First-principles data

r2SCAN+rVV10 gives La2O7C2 (space group P42/m, No. 84) an E_f of -2.6 eV atom⁻¹.
DFT-r2SCAN gives Na2Cd3SnO6 (space group C2/m) an E_f of -1.6 eV atom⁻¹.
DFT-r2SCAN gives MgSi10B2O24 (space group Cm, No. 8) a mean atomic volume of 19 Å^3/atom.
DD-RSH-CAM with spin-orbit coupling gives In2MgSe4 (space group Imma, No. 74) a calculated minimum direct energy gap less the fundamental gap with the dielectric-dependent range-separated hybrid DD-RSH-CAM of 0.02 eV.
the study of doping limits (r2SCAN+rVV10, against HSE06's band edges) gives In7As5Te3 (space group R3m, No. 160) a p-type doping limit relative to the valence band maximum of 0.86 eV and an n-type Fermi-level pinning position below the conduction band edge of -0.45 eV.
DFT-r2SCAN predicts that Co16Si7BP8 (space group P1, No. 1) has a rigidity modulus of 138 GPa and a Young's modulus of 340 GPa.
DD-RSH-CAM with spin-orbit coupling predicts that stillwellite-type LaSiBO5 (space group P31, No. 144) has a calculated minimum direct energy gap less the fundamental gap with the dielectric-dependent range-separated hybrid DD-RSH-CAM of 0.00 eV.
DFT-r2SCAN gives Ga5Ru4Ti (space group P4/nmm, No. 129) a magnetic moment of 0.0 μ_B/atom.
r2SCAN+rVV10 gives Sn2In2Ba3Br2 (space group P63/mmc, No. 194) a theoretical density of 5.45 g/cm3, an E_hull (compound itself excluded from the hull) of 40 meV per atom, a cohesive energy of 3.72 eV atom⁻¹ and an electronic density of states at the Fermi level N(EF) of 0.05 per eV per atom.
DFT-r2SCAN predicts that the (001) surface plane of CdCuAgSiSe4 (space group I-4, No. 82) has a surface energy per unit area of 0.3 J m-2.
DFT-r2SCAN gives Ir9HgAl8 (space group P4/nmm) a magnetic moment of 0.0 μ_B/atom.
DFT-r2SCAN predicts that ZnIrSr (space group Cmcm, No. 63) has a bulk modulus K of 87 GPa.